{"formula": "TaNi6Zn", "sg": "#187", "case": "neutral Zn-on-Ni antisite (ZnNi) (site 1 of 2), 24-atom cell", "xc": "TM", "remark": "doubtful: the average over energy may be far from the value at the Fermi level itself, and can even change the other way", "density of states within about 0.4 eV of the Fermi level [states/eV per atom]": 0.605}
{"formula": "BaPt3As", "sg": "#63", "case": "(100)-oriented surface, 12.7 Å film", "xc": "DFT-PBEsol", "surface energy [J/m2]": 1.01}
{"formula": "Ti6Ga2P", "sg": "#189", "case": "substitutional Al on the Ga site (AlGa), 1 in 6", "xc": "PET-OMat-S (machine-learned potential)", "substitution energy [eV]": 0.48}
{"formula": "Y2RuNi", "sg": "#225", "case": "neutral Ru-site vacancy (VRu), 32-atom cell, from the pure elements", "xc": "mBEEF", "remark": "doubtful: it includes the strain energy of another functional's geometry", "defect formation energy [eV]": 0.76}